Calculated properties

Task: estimate the HSE12s result for a nanosheet of ordered SnSe₀.₅Te₀.₅ (in-plane strain: +2%, biaxial).
Answer: CBM effective mass 0.18 m_e

Q: What does hybrid DFT (HSE06) give for Hg₃ZnSTe₃ (No. 160)?
A: The CBM effective mass is 0.05 m_e.

Task: estimate the DFT-PBEsol result for Sr₂Al₂O₅ (No. 71).
Answer: CBM effective mass 0.48 m_e

Task: estimate the r2SCAN+rVV10 result for YInCl₆ (No. 15).
Answer: CBM effective mass 0.97 m_e